First-principles data

a-InGaZnO4 (cooling rate 270 K/ps), O atom (of a hydroxyl; neighbours Ga at 1.85 Å (which has 4 O), Zn at 1.99 Å (4 O); H at 0.975 Å; 0.98 Å from the defect) at an O vacancy holding two H (charge +2; as one H on metal and a hydroxyl; the missing O was bonded to 1 In, 1 Ga and 2 Zn; nearest metals Ga at 1.8 Å, In at 2.1 Å, Zn at 2.4 Å, Zn at 2.5 Å and In at 3.5 Å) by HSE06 ΔSCF on r2SCAN geometries (remark: a learned potential made the glass; without the cell's charged background, about 0.2 eV higher per unit of positive charge) => O 1s binding energy relative to the average for oxygen in the defect-free film 2.04 eV
alpha-aluminium oxide (R-3c), Au_Al defect, charge +2, atom: O with 3 Al at 1.88 to 2.01 Å and 1 Au at 1.98 Å, 2.0 Å from the defect by PBEsol ΔSCF on r2SCAN geometries (remark: such values missed their lab check; less sure, as charge may have moved towards the hole) => O 1s core-level shift relative to the perfect crystal 1.26 eV
monoclinic gallia, (Sn_Ga + V_Ga) complex, charge -2, on the Ga site with 4 O at 1.84 to 1.87 Å, atom: O with 2 Ga at 1.83 to 1.93 Å and 1 Sn at 2.06 Å, 1.9 Å from the defect by r2SCAN ΔSCF (remark: such values missed their lab check) => O 1s core-level shift relative to the same site in the perfect crystal -0.98 eV, O 1s core-level binding energy shift relative to the average over O sites in the perfect crystal -0.86 eV, O 1s initial-state CLS vs. the equivalent site in defect-free bulk -0.88 eV, core-hole screening component of the oxygen 1s XPS chemical shift vs. the same crystallographic site in the defect-free crystal -0.10 eV
amorphous Al2O3 layer between (001)-oriented TiN electrodes with an additional 5.2 oxygen atoms per square nanometre, O atom (bonded to 2 Al at 1.82 to 2.02 Å and 1 Ti at 1.86 Å; bonded to the added Al; 2.0 Å into the amorphous Al2O3 from the electrode's outer plane) at Al on Ti's site (2.0 Å into the amorphous Al2O3 from the electrode's outer plane) in a stack by LAK ΔSCF on r2SCAN geometries (remark: atoms' shifts narrowly missed their lab check; one small model of the interface; the stack has a lower, rebuilt form; includes a wider rearrangement of the stack; atoms move off their sites) => ΔBE (O 1s, same atom, with defect minus without) 1.02 eV